Simulation summary

Hf2InN (R-3m) by vdW-DF2 (remark: doubtful: it includes the strain energy of another functional's geometry) → ΔE_f -0.85 eV per atom
MgZr2In (P4/mmm) by r²SCAN → ΔE_f -0.25 eV per atom
SrC2 (C2/m) by PET-OMat-S+D3(BJ) (machine-learned potential) → ΔE_f -0.03 eV per atom; vs lab value: SrC2 (tetragonal, I4/mmm): formation enthalpy -84.5 kJ/mol (298 K)
W6SnPb (Pm-3), 1 + 1 superlattice by HSE → ΔE_f 0.62 eV per atom